DFT results

Calculations on Mg2Ir2LiZn3 (space group C222) with PET-OMAD-S (machine-learned potential) (remark: doubtful: the cell and its end members may not have kept one structure) yield an E_mix (ref. MgIrZn2 and MgIrLi2, both I4/mmm) of -25.68 meV/atom.